Q: What does r²SCAN give for a Zn atom (with a share of the trapped electrons; neighbours O at 1.95 and 2.04 Å; H at 1.74 Å; nearest metal In at 2.57 Å; 1.15 Å from the defect) at an O vacancy holding one H (charge -1; as H on metal; the missing O was bonded to 1 In and 2 Zn; nearest metals Zn at 1.2 Å, In at 1.8 Å, Zn at 2.0 Å, Zn at 3.2 Å and Zn at 3.3 Å) in a-In–Ga–Zn–O with cation ratio In:Ga:Zn = 2:1:3 (remark: such values missed their lab check; a learned potential made the glass; it may ionize in a larger cell; metals trap two of the electrons, and in HSE06 such forms are almost never as stable as charge +1)?
A: The ⁶⁷Zn NQCC (C_Q) is -17.1 MHz and the η (EFG) is 0.27.

Task: estimate the LAK on r²SCAN geometries result for a Zn atom (bonded to 4 O at 1.93 to 2.10 Å) in amorphous ternary oxide containing gallium and zinc in a mole ratio of 2 to 1 (defect-free, quenched sample 7) (remark: such values missed their lab check; a learned potential made the glass).
Answer: ⁶⁷Zn NQCC (C_Q) -19.6 MHz

Task: estimate the LAK on r²SCAN geometries result for a Zn atom (bonded to 4 O; 3.42 Å from the defect) at interstitial H (charge -1; as H on metal; nearest metals Zn at 1.7 Å, Ga at 1.8 Å, Zn at 3.1 Å, Zn at 3.2 Å and Ga at 3.2 Å) in amorphous ternary oxide containing gallium and zinc in a mole ratio of 1 to 1 (remark: such values missed their lab check; a learned potential made the glass; usually not the lowest form at this charge).
Answer: ⁶⁷Zn NQCC (C_Q) 24.0 MHz

Task: estimate the HSE06 on r²SCAN geometries result for a Zn atom (bonded to 4 O; 2.10 Å from the defect) at an O vacancy (charge +2; the missing O was bonded to 2 In and 1 Zn; nearest metals Zn at 2.1 Å, In at 2.5 Å, In at 2.5 Å, Zn at 2.6 Å and In at 3.4 Å) in amorphous ternary oxide containing indium and zinc in a mole ratio of 5 to 1 (remark: such values missed their lab check; a learned potential made the glass).
Answer: ⁶⁷Zn NQCC (C_Q) 22.5 MHz

Q: What does r²SCAN with semicore states give for a Zn atom (bonded to 5 O at 1.95 to 2.10 Å) in a-In–Ga–Zn–O with cation ratio In:Ga:Zn = 1:4:1 (defect-free, quenched sample 7) (remark: such values missed their lab check; a learned potential made the glass)?
A: The ⁶⁷Zn NQCC (C_Q) is 15.8 MHz.

Task: estimate the r²SCAN result for a Zn atom (bonded to 4 O; to 5 O without the defect; 3.56 Å from the defect) at two interstitial H from a split H2 (charge 0; as one H on metal and a hydroxyl; the metals nearest to either H are In at 1.8 Å, In at 2.6 Å, In at 2.6 Å, In at 2.6 Å and In at 2.7 Å) in a-In–Ga–Zn–O with cation ratio In:Ga:Zn = 4:1:1 (remark: such values missed their lab check; a learned potential made the glass).
Answer: ⁶⁷Zn NQCC (C_Q) 51.3 MHz and η (EFG) 0.39

Task: estimate the HSE06 on r²SCAN geometries result for a Zn atom (bonded to 4 O; 3.30 Å from the defect) at an O vacancy (charge +2; the missing O was bonded to 2 Ga and 1 Zn; nearest metals Zn at 2.2 Å, Ga at 2.4 Å, Ga at 2.9 Å, Zn at 3.3 Å and Ga at 3.3 Å) in amorphous Ga-Zn oxide (Ga:Zn = 5:1) (remark: such values missed their lab check; a learned potential made the glass; includes a lasting rearrangement of the glass).
Answer: ⁶⁷Zn NQCC (C_Q) 34.6 MHz

Q: What does LAK on r²SCAN geometries give for a Zn atom (bonded to 4 O; 3.69 Å from the defect) at an O vacancy holding two H (charge 0; as two H on metals; the missing O was bonded to 2 Ga and 1 Zn; nearest metals Ga at 1.8 Å, Zn at 2.0 Å, Ga at 2.8 Å, Zn at 3.2 Å and Zn at 3.3 Å) in amorphous ternary oxide containing gallium and zinc in a mole ratio of 1 to 5 (remark: such values missed their lab check; a learned potential made the glass; includes a lasting rearrangement of the glass)?
A: The ⁶⁷Zn NQCC (C_Q) is 26.2 MHz.

Q: What does HSE06 on r²SCAN geometries give for a Zn atom (bonded to 4 O; 3.30 Å from the defect) at interstitial H (charge +1; as a hydroxyl; nearest metals Zn at 2.4 Å, Zn at 2.5 Å, Zn at 2.6 Å, In at 2.7 Å and Zn at 3.0 Å) in amorphous ternary oxide containing indium and zinc in a mole ratio of 1 to 2 (remark: such values missed their lab check; a learned potential made the glass; the sign means little, as η is near 1)?
A: The ⁶⁷Zn NQCC (C_Q) is -17.9 MHz.

Task: estimate the r²SCAN result for a Zn atom (bonded to 5 O; 2.59 Å from the defect) at interstitial H (charge -1; as a hydroxyl; nearest metals Zn at 2.4 Å, Zn at 2.4 Å, Zn at 2.4 Å, Zn at 2.6 Å and Zn at 2.7 Å) in amorphous ternary oxide containing indium and zinc in a mole ratio of 1 to 5 (remark: such values missed their lab check; a learned potential made the glass; metals trap two of the electrons, and in HSE06 such forms are almost never as stable as charge +1; includes a lasting rearrangement of the glass).
Answer: ⁶⁷Zn NQCC (C_Q) 17.6 MHz and η (EFG) 0.05

Q: What does HSE06 on r²SCAN geometries give for a Zn atom (bonded to 3 O; to 4 O without the defect; 2.57 Å from the defect) at an O vacancy holding one H (charge +1; as H on metal; the missing O was bonded to 3 In and 1 Zn; nearest metals In at 2.1 Å, In at 2.2 Å, Zn at 2.6 Å, In at 2.7 Å and Zn at 2.9 Å) in amorphous In-Ga-Zn oxide (In:Ga:Zn = 3:1:1) (remark: such values missed their lab check; a learned potential made the glass)?
A: The ⁶⁷Zn NQCC (C_Q) is 47.3 MHz.

Q: What does HSE06 on r²SCAN geometries give for a Zn atom (bonded to 3 O; 2.55 Å from the defect) at interstitial H (charge -1; as a hydroxyl; nearest metals Zn at 2.5 Å, Zn at 2.6 Å, Ga at 2.6 Å, Zn at 2.7 Å and Zn at 3.0 Å) in a-In–Ga–Zn–O with cation ratio In:Ga:Zn = 5:1:6 (remark: such values missed their lab check; a learned potential made the glass; it may ionize in a larger cell; metals trap two of the electrons, and in HSE06 such forms are almost never as stable as charge +1; includes a lasting rearrangement of the glass)?
A: The ⁶⁷Zn NQCC (C_Q) is -13.9 MHz.

Q: What does LAK on r²SCAN geometries give for a Zn atom (bonded to 4 O; 3.96 Å from the defect) at an O vacancy (charge +2; the missing O was bonded to 1 In, 1 Ga and 1 Zn; nearest metals Zn at 2.5 Å, In at 2.8 Å, Ga at 2.9 Å, Ga at 3.2 Å and Zn at 3.3 Å) in a-In–Ga–Zn–O with cation ratio In:Ga:Zn = 1:2:1 (remark: such values missed their lab check; a learned potential made the glass)?
A: The ⁶⁷Zn NQCC (C_Q) is 27.9 MHz.

Q: What does HSE06 on r²SCAN geometries give for a Zn atom (bonded to 4 O and 1 H; to 5 O without the defect; 2.16 Å from the defect) at an O vacancy holding one H (charge +1; as H on metal; the missing O was bonded to 1 In and 3 Zn; nearest metals In at 1.8 Å, Zn at 2.1 Å, Zn at 2.2 Å, Zn at 2.2 Å and In at 3.3 Å) in amorphous ternary oxide containing indium and zinc in a mole ratio of 1 to 3 (remark: such values missed their lab check; a learned potential made the glass)?
A: The ⁶⁷Zn NQCC (C_Q) is -18.8 MHz.

Q: What does r²SCAN give for a Zn atom (bonded to 4 O; 3.48 Å from the defect) at an O vacancy with one H 2.6 Å away (charge -1; as H on metal; the missing O was bonded to 4 Zn; the metals nearest to the vacant site are Zn at 1.5 Å, Zn at 1.6 Å, Zn at 1.8 Å, Zn at 2.1 Å and Zn at 3.5 Å) in amorphous ternary oxide containing gallium and zinc in a mole ratio of 1 to 2 (remark: such values missed their lab check; a learned potential made the glass; metals trap two of the electrons, and in HSE06 such forms are almost never as stable as charge +1)?
A: The ⁶⁷Zn NQCC (C_Q) is 28.0 MHz and the η (EFG) is 0.55.

Task: estimate the r²SCAN with semicore states result for a Zn atom (bonded to 4 O at 1.92 to 2.11 Å) (the lower in coupling of 2 such) in a-In–Ga–Zn–O with cation ratio In:Ga:Zn = 1:3:6 (defect-free, quenched sample 7) (remark: such values missed their lab check; a learned potential made the glass).
Answer: ⁶⁷Zn NQCC (C_Q) 29.2 MHz

Task: estimate the LAK on r²SCAN geometries result for a Zn atom (bonded to 4 O; 2.53 Å from the defect) at interstitial H (charge -1; as a hydroxyl; nearest metals Zn at 2.5 Å, Zn at 2.7 Å, Zn at 2.8 Å, Zn at 2.8 Å and Ga at 3.0 Å) in a-In–Ga–Zn–O with cation ratio In:Ga:Zn = 1:1:4 (remark: such values missed their lab check; a learned potential made the glass; metals trap two of the electrons, and in HSE06 such forms are almost never as stable as charge +1).
Answer: ⁶⁷Zn NQCC (C_Q) 48.8 MHz

Q: What does HSE06 on r²SCAN geometries give for a Zn atom (bonded to 4 O; 3.44 Å from the defect) at an O vacancy with one H 4.3 Å away (charge +1; as H on metal; the missing O was bonded to 2 In and 1 Ga; the metals nearest to the vacant site are Ga at 1.9 Å, In at 2.4 Å, In at 2.9 Å, Zn at 3.3 Å and Zn at 4.0 Å) in amorphous InGaZnO₄ with a low mass density of 4.75 g cm⁻³ (remark: such values missed their lab check; a learned potential made the glass)?
A: The ⁶⁷Zn NQCC (C_Q) is -32.6 MHz.

Q: What does HSE06 on r²SCAN geometries give for a Zn atom (bonded to 5 O; 3.90 Å from the defect) at an O vacancy (charge 0; the missing O was bonded to 1 In and 2 Ga; nearest metals Ga at 1.8 Å, In at 1.8 Å, Ga at 2.8 Å, Ga at 3.3 Å and Zn at 3.3 Å) in a-In–Ga–Zn–O with cation ratio In:Ga:Zn = 1:3:2 (remark: such values missed their lab check; a learned potential made the glass)?
A: The ⁶⁷Zn NQCC (C_Q) is 8.1 MHz.

Task: estimate the r²SCAN result for a Zn atom (bonded to 5 O; to 4 O without the defect; 2.41 Å from the defect) at interstitial H (charge -1; as a hydroxyl; nearest metals Zn at 2.4 Å, Zn at 2.6 Å, Ga at 2.7 Å, In at 2.7 Å and In at 3.0 Å) in a-In–Ga–Zn–O with cation ratio In:Ga:Zn = 3:2:1 (remark: such values missed their lab check; a learned potential made the glass; metals trap two of the electrons, and in HSE06 such forms are almost never as stable as charge +1; includes a lasting rearrangement of the glass).
Answer: ⁶⁷Zn NQCC (C_Q) 16.7 MHz and η (EFG) 0.82

Q: What does LAK on r²SCAN geometries give for a Zn atom (bonded to 3 O; to 4 O without the defect; 1.66 Å from the defect) at an O vacancy with one H 2.1 Å away (charge -1; as H on metal; the missing O was bonded to 3 In and 1 Zn; the metals nearest to the vacant site are Zn at 1.7 Å, In at 1.7 Å, In at 2.1 Å, In at 2.6 Å and Zn at 3.6 Å) in a-In–Ga–Zn–O with cation ratio In:Ga:Zn = 2:1:2 (remark: such values missed their lab check; a learned potential made the glass; it may ionize in a larger cell; metals trap two of the electrons, and in HSE06 such forms are almost never as stable as charge +1)?
A: The ⁶⁷Zn NQCC (C_Q) is 17.2 MHz.

Q: What does HSE06 on r²SCAN geometries give for a Zn atom (neighbours O at 1.96, 1.98 and 2.00 Å; H at 1.64 Å; nearest metal Zn at 3.05 Å; 1.64 Å from the defect) at interstitial H (charge -1; as H on metal; nearest metals Zn at 1.6 Å, Zn at 1.8 Å, Zn at 3.0 Å, Zn at 3.6 Å and Ga at 3.7 Å) in amorphous In-Ga-Zn oxide (In:Ga:Zn = 3:1:2) (remark: such values missed their lab check; a learned potential made the glass; usually not the lowest form at this charge; includes a lasting rearrangement of the glass; the sign means little, as η is near 1)?
A: The ⁶⁷Zn NQCC (C_Q) is -19.8 MHz and the η (EFG) is 0.90.

Q: What does r²SCAN give for a Zn atom (bonded to 4 O; 3.01 Å from the defect) at interstitial H (charge -1; as H on metal; nearest metals In at 1.8 Å, Zn at 2.2 Å, Zn at 2.5 Å, In at 2.7 Å and In at 3.0 Å) in amorphous ternary oxide containing indium and zinc in a mole ratio of 2 to 1 (remark: such values missed their lab check; a learned potential made the glass; usually not the lowest form at this charge; includes a lasting rearrangement of the glass)?
A: The ⁶⁷Zn NQCC (C_Q) is 23.6 MHz and the η (EFG) is 0.61.